{"compound": "bismuth nickel manganese oxide", "space_group": "P21/c", "method": "r2SCAN", "net magnetic moment μ [Bohr magnetons per atom]": 0.50, "observed": "Bi2NiMnO6 (C2): saturation moment per atom = 0.4 μB (bulk)"}
{"compound": "BiSc4Te3", "space_group": "P-6m2", "system": "(20-21) surface plane", "method": "r2SCAN+rVV10", "E_surf [J/m^2]": 0.95}
{"compound": "MgHgSi2P4", "space_group": "I-4", "system": "(101) surface plane", "method": "r2SCAN+rVV10", "remark": "may be polar", "E_surf [J/m^2]": 1.10}
{"compound": "NaGdCu2P2", "space_group": "P-3m1", "system": "(0001) surface, slab: large", "method": "the study of adsorption in HSE06+D4 (starting from r2SCAN's structures)", "S* adsorption energy ΔE_ads (hybrid DFT, HSE06+D4) [eV]": -0.75}
{"compound": "Cu2SiTe3", "space_group": "Imm2", "method": "r2SCAN+rVV10", "crystal density [g/cm^3]": 5.81, "energy relative to competing phases [meV per atom]": 24, "atomisation energy per atom [eV atom⁻¹]": 3.52, "electronic DOS g(E_F) [per eV per atom]": 0.12, "observed": "Cu2SiTe3 (phase not stated): density = 5.47 g/cm³"}
{"compound": "MgPtIn", "space_group": "Pnma", "method": "r2SCAN", "atomic volume [Å3/atom]": 19.3}
{"compound": "CdSn3Nb2O9", "space_group": "Cm", "method": "DD-r2SCANH with spin-orbit coupling", "DD-r²SCANH direct–fundamental gap difference E_g,dir − E_g [eV]": 0.27}
{"compound": "Lu2IrAg", "space_group": "Fm-3m", "method": "r2SCAN+rVV10", "compression modulus [GPa]": 125}